According to r2SCAN+rVV10//rev-vdW-DF2, the reaction IrCp(CO)2* + O* → Ir(cyclo[CCHCHCHCH])(CO)2* + OH* on Ir(111) precovered with 7.4 O per nm² (1.61 nm² cell) (remark: the same calculation in rev-vdW-DF2 missed its lab check on clean surfaces' barriers; it binds differently on the clean surface; the clean surface's cell may differ in width) has a TS energy shift, covered minus clean surface, gas-referenced of 2.27 eV. At the rev-vdW-DF2 level, the reaction Rh(CH2CHCHCH2)(Cp)* + O* → Rh(CH2CHCHCH)(Cp)* + OH* on Rh(111) precovered with 10.2 O per nm² (1.57 nm² cell) (remark: this method missed its lab check on clean surfaces' barriers; only an estimate, as no saddle converged; the clean surface's cell may differ in width; it binds differently on the clean surface) shows a TS energy shift, covered minus clean surface, gas-referenced of 2.23 eV.